Compound, Space group, Method, Result, experimental value
rhodium germanide, "F-43m, #216", DFT-r2SCAN, density 7.180 g/cm³; mean distance to the nearest neighbour 2.362 Å; lattice constant a 5.456 Å; shortest distance from Rh to another atom 2.362 Å, RhGe (Pnma): density = 9.7 g/cm³ (calculated from X-ray cell)
La3Y2LuO9, "P3m1, #156", DFT-HSE06, density 6.847 g/cm³; mean distance to the nearest neighbour 2.332 Å; lattice constant a 3.782 Å; lattice constant c 17.88 Å; mean distance from the Lu site to its 4 nearest neighbours 2.231 Å, -
Ti4Ni3, "P6/mmm, #191", DFT-r2SCAN, density 6.428 g/cm³; mean distance to the nearest neighbour 2.489 Å; lattice constant a 4.800 Å; lattice constant c 4.758 Å; mean distance from the Ti site to its first shell of neighbours 2.822 Å, -
ZrGe2SSe5, "Cm, #8", HSE06+D3, density 4.989 g/cm³; mean distance to the nearest neighbour 2.493 Å; lattice constant a 6.308 Å; lattice constant b 10.98 Å; lattice constant c 6.379 Å; β of the conventional cell 92.17 °, -
Cu2HgPbSeTe3, Cm, DFT-r2SCAN, density 6.966 g/cm³; mean distance to the nearest neighbour 2.560 Å; lattice constant a 8.784 Å; lattice constant b 8.757 Å; lattice constant c 7.573 Å; β of the conventional cell 125.3 °, -
Co3AgAl3, "I4mm, #107", DFT-PBEsol, density 6.602 g/cm³; mean distance to the nearest neighbour 2.515 Å; lattice constant a 2.741 Å; lattice constant c 24.48 Å; mean distance from the Al site to its 12 nearest neighbours 2.737 Å, -
Pt3Pb7, "Im-3m, #229", DFT-r2SCAN, density 13.25 g/cm³; mean distance to the nearest neighbour 2.931 Å; lattice constant a 10.07 Å; mean distance from the Pb site to its first shell of neighbours 3.064 Å, -
ordered In0.5Ga0.5Te, "P3m1, #156", HSE06+D3, density 5.396 g/cm³; mean distance to the nearest neighbour 2.691 Å; lattice constant a 4.200 Å; lattice constant c 17.72 Å; mean distance from the Te site to its 3 nearest neighbours 2.761 Å, -
Cd5BeS3Se3, P3m1, DFT-r2SCAN, density 4.945 g/cm³; mean distance to the nearest neighbour 2.482 Å; lattice constant a 4.122 Å; lattice constant c 20.63 Å; mean distance from the Be site to its 4 nearest neighbours 2.382 Å, -
YAgO2, P63/mmc, DFT-HSE06, density 5.761 g/cm³; mean distance to the nearest neighbour 2.114 Å; lattice constant a 3.505 Å; lattice constant c 12.40 Å; mean distance from the Y site to its 6 nearest neighbours 2.275 Å, -
Zr3TiC2Ge2, "P3m1, #156", DFT-r2SCAN, density 6.465 g/cm³; mean distance to the nearest neighbour 2.399 Å; lattice constant a 3.282 Å; lattice constant c 13.51 Å; mean distance from the Ge site to its 12 nearest neighbours 3.069 Å, -
HgSn2Se3, "I4/mmm, #139", DFT-r2SCAN, density 7.188 g/cm³; mean distance to the nearest neighbour 2.933 Å; lattice constant a 4.145 Å; lattice constant c 18.15 Å; mean distance from the Hg site to its 6 nearest neighbours 2.996 Å, -